[r²SCAN+rVV10] a-HfO₂ (6.7 OH/nm²), reaction O-H* + ZrCp(NMe2)3 → O-Zr(C5H5)(NMe2)2* + HNMe2 (ZrCp(NMe2)3 = (cyclopentadienyl)tris(dimethylamido)zirconium) at a full inhibitor layer of (dimethylamino)trimethylsilane (bound by SiMe3(NMe2) + H* → SiC3H9* + C2H7N; 2.5 per nm²), surface cell area 1.19 nm² (remark: not checked against measurements; a surface atom is drawn up, over an unknown barrier; one patch of a glass that a learned potential made): energy of the adsorbed products relative to the separated reactants = 0.37 eV